SbFeO$_3$ (P4mm) by LDA (remark: doubtful) => orientationally averaged effective hole mass (harmonic average) 2.452 m_0